ScNpBr6 (C2/m) by r²SCAN+rVV10 -> theoretical bandgap energy 1.46 eV
LaPtAu2 (C2/c) by r²SCAN -> theoretical bandgap energy 0.00 eV
Ba2NiAs2 (C2/m) by HSE06 -> theoretical bandgap energy 0.00 eV
KLiInAs2 (C2/m) by r²SCAN+rVV10 -> theoretical bandgap energy 0.31 eV
CsAg3F6 (P1) by HSE06 -> theoretical bandgap energy 2.19 eV
La3OsCl3 (P21/m) by HSE06 -> theoretical bandgap energy 0.11 eV
LaCuTeSe (P21/c) by r²SCAN+rVV10 -> theoretical bandgap energy 0.67 eV
Li3InH6 (P21/c) by HSE06 -> theoretical bandgap energy 3.66 eV
C8H26O4Pt2 (P-1) by HSE06 -> theoretical bandgap energy 4.75 eV
Na4P2S6 (C2/m) by HSE06 -> theoretical bandgap energy 3.85 eV
Tl3PrS3 (P21/m) by HSE06 (remark: 4f levels left out) -> theoretical bandgap energy 1.76 eV
PdAu2 (I4/mmm) by HSE06 -> theoretical bandgap energy 0.00 eV
C8H14N2O7S2 (P2/c) by HSE06 -> theoretical bandgap energy 4.91 eV
Hg3SnTe2F6 (P-3m1) by r²SCAN+rVV10 -> theoretical bandgap energy 2.78 eV
SrNpTaO6 (P-31c) by HSE06 -> theoretical bandgap energy 2.97 eV
GeSbSe2I (C2/m) by r²SCAN+rVV10 -> theoretical bandgap energy 0.51 eV
Pb3IrO7 (Cmcm) by HSE06 -> theoretical bandgap energy 0.72 eV
Ca2TiIrO6 (P21/c) by HSE06 -> theoretical bandgap energy 1.03 eV
AuBi2Te (R-3m) by r²SCAN+rVV10 -> theoretical bandgap energy 0.00 eV
Ba7Sr4Ca (C2/m) by r²SCAN -> theoretical bandgap energy 0.00 eV
Zr3Ru2Si4 (C2/m) by HSE06 -> theoretical bandgap energy 0.00 eV
Li3TlZn4F12 (Im-3) by HSE06 -> theoretical bandgap energy 5.74 eV
SrLa2Ga2 (P4/mbm) by r²SCAN -> theoretical bandgap energy 0.00 eV
C10H12CoNO7P (P-1) by HSE06 -> theoretical bandgap energy 2.82 eV
Na2CaPd2O6 (C2/m) by HSE06 -> theoretical bandgap energy 2.62 eV
Li3VO4·8H2O (P1) by GW (G₀W₀@r²SCAN) -> theoretical bandgap energy 7.30 eV
FeClO2 (P2/c) by HSE06 -> theoretical bandgap energy 1.87 eV
TlLa4Cl5 (C2/m) by HSE06 -> theoretical bandgap energy 0.00 eV
Co2Pd9Pt (P4/mmm) by HSE06 -> theoretical bandgap energy 0.00 eV
Na2CaZrO4 (P2/m) by HSE06 -> theoretical bandgap energy 5.10 eV
Y5Ga2Sn (I4/mcm) by r²SCAN -> theoretical bandgap energy 0.00 eV
Zr4SiTe5 (C2/m) by r²SCAN+rVV10 -> theoretical bandgap energy 0.00 eV